DFT results

bare W(110), reaction Mo(MeCp)(CO)2(NO) → Mo(MeCp)(CO)(NO)* + CO* (Mo(MeCp)(CO)2(NO) = dicarbonyl(methylcyclopentadienyl)(nitrosyl)molybdenum) at a full inhibitor layer of acetic acid (bound by AcOH → C2H3O2* + ½ H2; 7.4 per nm²), 1.48 nm² cell; r2SCAN+rVV10 (remark: the inhibitors move aside, over an unknown barrier); reacting Mo–C bond distance at the saddle point: 3.03 angstrom; reacting C–W bond distance at the saddle point: 6.79 angstrom
bare Mo(110), reaction Mo(CO)6 → Mo(CO)5* + CO* at a full inhibitor layer of hexafluoroacetylacetone (enol) (bound by Hhfac → C5HO2F6* + ½ H2; 2.6 per nm²), 1.54 nm² cell; r2SCAN+rVV10 (remark: the inhibitors move aside, over an unknown barrier); TS Mo···C distance, shorter reacting contact: 1.98 angstrom; d_long(Mo-C) of the reacting pairs at the TS: 2.93 angstrom; reacting Mo-Mo distance at the TS: 2.77 angstrom